rhombohedral FePdPt<sub>2</sub> [#160]
functional: r2SCAN meta-GGA
interband part of Im ε(ω) at a photon energy of 0.5 eV: 67
interband part of Im ε(ω) at a photon energy of 0.75 eV: 63
interband part of Im ε(ω) at a photon energy of 1 eV: 45
interband part of Im ε(ω) at a photon energy of 1.25 eV: 40
interband part of Im ε(ω) at a photon energy of 1.5 eV: 32
interband part of Im ε(ω) at a photon energy of 2 eV: 21

Er2OS2 [P21/c]
functional: r2SCAN meta-GGA
m<sub>e</sub>* along b: 1.3 m0
effective mass m<sub>n</sub>* for electrons 19° away from the c axis: 2.7 m0
m<sub>n</sub>* at 19° to the bc-plane normal: 9.0 m0

Zr6NiGa2 [P-62m]
functional: r2SCAN meta-GGA
elastic stiffness constant C<sub>11</sub>: 191 GPa
elastic stiffness constant C<sub>12</sub>: 75.7 GPa
elastic stiffness constant C<sub>13</sub>: 77.9 GPa
elastic stiffness constant C<sub>33</sub>: 179 GPa
elastic stiffness constant C<sub>44</sub>: 52.6 GPa

monoclinic K<sub>2</sub>PbVCl<sub>8</sub> [#10]
functional: r2SCAN+U+rVV10
conduction-band effective mass at 7° from the a axis: 2.4 m0
effective electron mass at 7° to the ab-plane normal: 4.6 m0